one additional O atom incorporated in an amorphous Ni50Ta50 matrix, mean of all supercells, at the rate-limiting saddle of the lowest-barrier percolating path by r²SCAN (remark: a learned potential made the glass) => shortest O–host distance 1.90 Å, CN of O 4